DFT results

amorphous InGaZnO4 (cooled at 3 K/ps), O atom (bonded to 2 Ga and 1 Zn; 3.94 Å from the defect) at an O vacancy (charge +2; the missing O was bonded to 1 In, 1 Ga and 2 Zn; nearest metals Zn at 2.1 Å, Zn at 2.2 Å, Ga at 2.2 Å, In at 2.3 Å and Ga at 2.9 Å) / HSE06 on r2SCAN geometries (remark: such values missed their lab check; a learned potential made the glass) / ¹⁷O NMR quadrupolar coupling parameter C_Q -4.72 MHz